DFT results

We ran HSE06 ΔSCF on r2SCAN+rVV10 geometries on a surface Ti atom (bonded to 5 O, and to O of the adsorbate; 1.5 Å below the adsorbate-free surface's top heavy atom) beside the adsorbed product of the step O-H* + Ti(OEt)4 → O-Ti(OEt)3* + EtOH on anatase TiO2(001) hydroxylated to 4.7 terminal OH groups/nm² (coverage 0.78 per nm²) (remark: its lab check passed, but had no case like this; the real surface's full reconstruction is left out; the product may have lower forms; less sure for a transition metal in a compound) and found that its Ti 2p3/2 binding energy shift relative to the substrate peak is -0.17 eV.